Calculated properties

crystal; space group; method; remark; result
Ag8BiGa7O16; C2/m, no. 12; r²SCANh; -; formation enthalpy -1.30 eV/atom
DyLiO2; Pnma, no. 62; DFT-HSE06; 4f levels left out; calculated energy gap 6.28 eV